A sheet of CuCl [P42/ncm] (4 layers) was studied in HSE06, where its ionisation energy equals 6.80 eV.

Cd(Al) in aluminum diboride [P6/mmm, No. 191] (1 in every 8 substituted) was studied in PBE, where its average DOS within approximately ±0.4 eV of the Fermi level equals 0.140 states/eV per atom.

Within GLLB-SC, WMoS4 [Pm] is found to have a calculated minimum direct band gap of 1.966 eV. Experimentally, Mo0.5W0.5S2 (alloy, P63/mmc) has a smallest direct gap of 1.86 eV (300 K, A exciton transition energy, exciton binding not added).

wurtzite cadmium sulphide was studied in HSE06@PBE, where its calculated band gap equals 2.11 eV. When it is measured, the band gap is 2.42 eV (hexagonal).

Within PBEsol, Cr(Ni) in ilmenite nickel(II) titanate [R-3, No. 148] (1 in every 8 substituted) (remark: not the ground state) is found to have an a-axis lattice constant of 4.999 Å, a lattice parameter c of 13.59 Å, a ⟨d⟩ from the doped site to its 6 NNs of 1.983 Å and a relative change in mean atomic volume of 0.148 %.

A sheet of Sn2Pt2Se7S was studied in rev-vdW-DF2 (remark: doubtful), where its EA equals 4.93 eV.

Neutral V(O) in alpha-cristobalite silicon dioxide (supercell of 24 atoms) was studied in PBE0@PBE, where its calculated widest DOS gap near the Fermi level EF equals 7.875 eV and its calculated HOMO-LUMO gap equals 7.875 eV. Experimentally, undoped SiO2 (amorphous, fused silica) has a band gap of 8.9 eV.

The (100) surface of IrSbTe [Pca21] (6.4 Å film) was studied in PBE, where its EA equals 4.36 eV.